Calculated properties

When an unsupported 6-cation-layer HfO2 (010) slab cleaved from the centrosymmetric orthorhombic Pbcn phase (H2O adsorbed on both surfaces at 2 per 25 Å² each, indexed to lattice parameters 4.9, 5.7 and 5.2 Å) is calculated with r²SCAN+rVV10 (remark: not checked against measurements; it may have no barrier to the lower form; sensitive to the arrangement of H; only metastable), the interlayer relaxation between cation layers 1 and 2 relative to the bulk (numbered from the surface with the higher vacuum level) is 1.2 %, the interlayer relaxation between cation layers 2 and 3 relative to the bulk (numbered from the surface with the higher vacuum level) is 0.4 %, the interlayer relaxation between cation layers 3 and 4 relative to the bulk (numbered from the surface with the higher vacuum level) is 0.2 %, the interlayer relaxation between cation layers 4 and 5 relative to the bulk (numbered from the surface with the higher vacuum level) is 0.4 % and the interlayer relaxation between cation layers 5 and 6 relative to the bulk (numbered from the surface with the higher vacuum level) is 1.2 %.

When a free-standing (201) film of 8 cation layers cut from antipolar orthorhombic (Pbca) Hf0.5Zr0.5O2 (indexed on a 10.0 × 5.2 × 5.1 Å cell, Hf and Zr in alternate planes, with 3 H2O taken up on each face per 75 Å² cell) is calculated with r²SCAN+rVV10 (remark: not checked against measurements; sensitive to the arrangement of H), the interlayer relaxation between cation layers 1 and 2 relative to the bulk (numbered from the surface with the higher vacuum level) is -6.1 %, the interlayer relaxation between cation layers 2 and 3 relative to the bulk (numbered from the surface with the higher vacuum level) is 3.4 %, the interlayer relaxation between cation layers 3 and 4 relative to the bulk (numbered from the surface with the higher vacuum level) is -1.1 %, the interlayer relaxation between cation layers 4 and 5 relative to the bulk (numbered from the surface with the higher vacuum level) is 0.8 %, the interlayer relaxation between cation layers 5 and 6 relative to the bulk (numbered from the surface with the higher vacuum level) is -1.0 % and the interlayer relaxation between cation layers 6 and 7 relative to the bulk (numbered from the surface with the higher vacuum level) is 3.3 %.